In<sub>2</sub>Ti<sub>2</sub>O<sub>7</sub> (space group C2/m), (1 1 0) facet, 5.2 Å film by MACE-MPA-0 (machine-learned potential) => specific surface energy 0.8 J/m²
Ta<sub>2</sub>CN (space group P-6m2) by r2SCAN => cell parameter a 2.990 angstrom, c lattice constant 11.48 angstrom, volumetric mass density 14.50 g/cm^3, average nearest-neighbor distance 2.222 angstrom, minimum nearest-neighbour distance 2.213 angstrom